HBr adsorbed on amorphous Al2O3 with 7.2 OH per nm², coverage 0.90 per nm², intact | RPBE-D3//r2SCAN+rVV10 (remark: not checked against measurements; one small patch, and a learned potential made the glass; the surface is metastable, as it has a lower form; at best metastable, as a reacted form is lower in r2SCAN+rVV10) | adsorption energy, negative when adsorption is favourable -0.50 eV
Si(OEt)4 adsorbed on dried amorphous SiO2, with strained, exposed Si and 1.4 free OH per nm², coverage 0.69 per nm², intact | r2SCAN+rVV10 (remark: this method missed its lab check; one small patch, and a learned potential made the glass; the surface is metastable, as it has a lower form; at best metastable, as a reacted form is lower in r2SCAN+rVV10) | adsorption energy, negative when adsorption is favourable -1.93 eV
NO(ads) on Ru(10-15) | optB88-vdW//rev-vdW-DF2 (remark: the same calculation in rev-vdW-DF2 missed its lab check) | surface binding energy of the adsorbate, Eb (negative if bound) -3.13 eV | formation energy (gas-phase references: NH3, H2O, H2) 0.97 eV
NH2 adsorbed on hydroxylated monoclinic HfO2(-111), with 2.3 terminal OH, 2.3 bridging OH and 2.3 H2O per nm², coverage 0.76 per nm², intact | RPBE-D3//r2SCAN+rVV10 (remark: not checked against measurements) | adsorption energy, negative when adsorption is favourable -0.93 eV